Simulation summary

Compound & Case & Functional & Remark & Adsorption energy E_ads (upper-face physisorbed state, negative if bound) [eV] \\
\hline
one Ar atom on free-standing monolayer h-BN with a triangular 16-atom hole (ten B and six N) whose 12 rim atoms are replaced by O & relaxed defect asymmetric between its two sides, one designated the upper & rev-vdW-DF2 on r2SCAN+rVV10 geometries & r2SCAN+rVV10 missed its lab check on the few such cases measured & -0.079 \\